First-principles data

cyclo-C(CHCH2)CHCH(O)CHCHCH adsorbed on Mo(111)
functional: rev-vdW-DF2
net charge of the adsorbed species by Bader analysis: -2.01 e
work function change upon adsorption at one adsorbate per 1.2 nm²: -0.45 eV
highest harmonic vibrational frequency of the adsorbate: 3043 cm⁻¹